We ran HISS on the C_Si–H complex near the Si(001)/HfO$_{2}$ interface (d = 3.2 Å into Si, interface 1: upper Si(001)/HfO$_{2}$) (remark: one site in one model; the passivant doesn't stay bonded at the defect; its depth differs with its charge; not checked against measurements) and found that its binding energy (positive if bound) relative to a free H atom (Fermi level at the VBM of Si) is 3.69 eV and its binding energy (positive if bound) relative to a free H atom (Fermi level at mid-gap of Si) is 2.98 eV.